Computed values

r²SCAN+rVV10 predicts that amorphous In16Ge12Te72 (remark: a learned potential made the glass) has a ρ of 5.636 g/cc, a Young's modulus of 21.808 GPa, an average number of nearest neighbors per atom of 2.920, an average nearest-neighbor bond length of 2.804 Å and an energy of formation ΔE_f of -0.078 eV per atom.
r²SCAN+rVV10 predicts that amorphous Ti₀.₈₅Ba₀.₁Zr₀.₀₅O₁.₉ (remark: a learned potential made the glass) has a ρ of 4.25 g/cc.